Simulation summary

With r2SCAN, we obtain for Cr_Si at the Si core of the basal-plane 30° Shockley partial dislocation in silicon carbide (SiC) (space group P63mc) (4H polytype, Burgers vector 1/3⟨1-100⟩, line along ⟨11-20⟩, glide plane (0001), core structure: glide set, with its core atoms paired along the line, one defect per 12.3 Å of line) a distance from Cr to its nearest atom (at the core, charge 0) of 1.95 Å, a Löwdin charge of Cr (at the core, charge 0) of 1.09 e, a Hirshfeld moment of Cr (at the core, charge 0) of 1.97 μB, a distance of its best site from the core's centre (charge 0) of 2.5 Å and an excess Voronoi volume of its best site in the clean core (charge 0) of -3.1 %.